Simulation summary

A nanosheet of 1T-platinum diselenide (5 monolayers) was studied in LDA, where its electron work function equals 5.00 eV. A nanosheet of MoSTe (R3m, #160) (layer count 1) was studied in LDA (remark: doubtful), where its VBM depth below vacuum equals 4.71 eV. CGe2Si2Sn(010) (Cm, #8) (slab thickness = 3.7 Å) was studied in PBE, where its electron affinity equals 4.06 eV. Within PBE, Ge substituting for N (next to 3 Zr) in Zr3Si3N8 (R3) (1 in 16) is found to have a calculated maximum gap around the Fermi energy of 0.636 eV and a calculated energy separation between the highest filled and lowest empty states of 0.000 eV.